Calculated properties

When the gas-phase dissociative ionization e⁻ + GeMe2I2 → GeMe2I + I⁺ + 2 e⁻ is calculated with r2SCAN-D4//ωB97X-D3(BJ) (remark: not checked against measurements), the 0 K thermochemical limit for the reaction is 13.22 eV.